Calculations on Bi$_{4}$Te$_{2}$S (R$\bar{3}$m) with vdW-DF-cx yield a net magnetization of 0.00 Bohr magnetons per atom. With DFT-r2SCAN, we obtain for SrMnSbF (P4/nmm) a net magnetization of 0.00 Bohr magnetons per atom. Calculations on Y$_{2}$BeZn$_{2}$Si (P3m1) with DFT-r2SCAN yield a net magnetization of 0.00 Bohr magnetons per atom. Calculations on CaRhH$_{7}$ (Imm2) with DFT-r2SCAN yield a net magnetization of 0.00 Bohr magnetons per atom. Calculations on PbBi$_{2}$O$_{6}$ (P$\bar{3}$1m) with r2SCAN+rVV10 yield a net magnetization of 0.00 Bohr magnetons per atom. With DFT-r2SCAN, we obtain for cubic Zr3TlN (Pm-3m) a net magnetization of 0.00 Bohr magnetons per atom. With DFT-r2SCAN, we obtain for Ba$_{2}$ScVO$_{6}$ (Fm$\bar{3}$m) a net magnetization of 0.00 Bohr magnetons per atom. Calculations on monoclinic RbAsS2 (Cc) with DFT-r2SCAN yield a net magnetization of 0.00 Bohr magnetons per atom. With DFT-r2SCAN, we obtain for NaAuTe (Cmme) a net magnetization of 0.00 Bohr magnetons per atom. With DFT-r2SCAN, we obtain for Nb3Ru (Fm-3m) a net magnetization of 0.00 Bohr magnetons per atom. Calculations on ZnGa (Pnma) with DFT-r2SCAN yield a net magnetization of 0.00 Bohr magnetons per atom. With r2SCAN+rVV10, we obtain for NaCuTe (P$\bar{6}$m2) a net magnetization of 0.00 Bohr magnetons per atom. Calculations on Sr3NiC6 (P63/m) with DFT-r2SCAN yield a net magnetization of 0.00 Bohr magnetons per atom. Calculations on K$_{2}$CuAlF$_{6}$ (I4/mmm) with DFT-r2SCAN yield a net magnetization of 0.00 Bohr magnetons per atom. With r2SCAN+rVV10, we obtain for Lu$_{2}$CCl$_{2}$ (R$\bar{3}$m) a net magnetization of 0.00 Bohr magnetons per atom. With DFT-HSE06, we obtain for monoclinic ScOF (P2$_{1}$/c) a net magnetization of 0.00 Bohr magnetons per atom.